Calculated properties

crystal, space group, case, method, remark, result
FeCoPt2Ni3, P2/m, -, v2-sregTM, -, density of states within about 0.4 eV of the Fermi level 0.990 states/eV per atom; spin polarisation near the Fermi level -63.55 %; largest spin moment on one atom 2.919 μB
Ba4SrInAl5, P-6m2, "K substituting for Ba (14-fold site), 1 in 12", optB88-vdW, -, density of states within about 0.4 eV of the Fermi level 0.647 states/eV per atom
TaZnAl2, P4/mmm, "Sn incorporated on the Ta sublattice (Sn_Ta), 1 in 8", HISS, -, density of states within about 0.4 eV of the Fermi level 0.295 states/eV per atom
Pt2AgIrCu4Al12, Cm, -, r2SCAN meta-GGA, -, density of states within about 0.4 eV of the Fermi level 0.179 states/eV per atom
Co2HfCSi, Cmcm, "neutral interstitial O (O_i), 30-atom cell", DFT (PBEsol), -, density of states within about 0.4 eV of the Fermi level 0.681 states/eV per atom
Ti4TaAl5, P2/m, "neutral Ta-on-Ti antisite (next to 8 Al and 4 Ti), 30-atom cell", DFT-LDA, -, density of states within about 0.4 eV of the Fermi level 0.769 states/eV per atom
Hf6PdGa2, P-62m, "neutral Ga monovacancy (V_Ga), 27-atom cell", DFT (PBEsol), -, density of states within about 0.4 eV of the Fermi level 0.937 states/eV per atom
Sr2Ru3O8, C2/m, "neutral Ru monovacancy (V_Ru) (site 2 of 2), 26-atom cell", r2SCAN+rVV10, doubtful, density of states within about 0.4 eV of the Fermi level 0.223 states/eV per atom; spin polarisation near the Fermi level -31.04 %; net spin moment of the cell 7.987 μB; largest spin moment on one atom 1.476 μB
Mg3RuPd2In3, P-62m, -, r2SCAN meta-GGA, -, density of states within about 0.4 eV of the Fermi level 0.393 states/eV per atom; shear modulus (Hill average) 33.74 GPa; Young's modulus (Hill average) 90.20 GPa; elastic constant C11 153.1 GPa; elastic constant C12 89.16 GPa; elastic constant C13 69.31 GPa
NbMoSe2Te2, P-6m2, "Bi incorporated on the Te sublattice (Bi_Te), 1 in 8", rev-vdW-DF2, doubtful: the cell may not be fully relaxed, density of states within about 0.4 eV of the Fermi level 0.621 states/eV per atom
Ti2NbAl5, I4/mmm, "Ga incorporated on the Al sublattice (Ga_Al) (next to 8 Al and 4 Nb), 1 in 25", r2SCAN+rVV10+SOC, -, density of states within about 0.4 eV of the Fermi level 0.544 states/eV per atom
Zr3Ag, Pm-3n, "Cd incorporated on the Ag sublattice (Cd_Ag), 1 in 8", vdW-DF2, -, density of states within about 0.4 eV of the Fermi level 1.190 states/eV per atom
Hf2Ta2V3C7, R-3m, "Zr incorporated on the Hf sublattice (Zr_Hf), 25% Zr", r2SCAN meta-GGA, -, density of states within about 0.4 eV of the Fermi level 0.423 states/eV per atom
Nb2Ir9Rh, P4/mmm, "Au incorporated on the Ir sublattice (Au_Ir) (site 2 of 4), 11.1% Au", r2SCAN meta-GGA, -, density of states within about 0.4 eV of the Fermi level 0.811 states/eV per atom
AlB2-type magnesium diboride, -, "Zr incorporated on the Mg sublattice (Zr_Mg), 1 in 24", HSE06 hybrid DFT, -, density of states within about 0.4 eV of the Fermi level 0.175 states/eV per atom
Cu4Ge, I4/m, -, r2SCAN+SOC, -, density of states within about 0.4 eV of the Fermi level 0.252 states/eV per atom